Within SevenNet-l3i5 (machine-learned potential), Cd₂SeTe (space group P4̄m2, tetragonal) is found to have a volume of 33.1 A^3/atom. Cu₂MgSiSe₂Te₂ (space group Fmm2, orthorhombic) was studied in r²SCAN, where its volume equals 24.7 A^3/atom.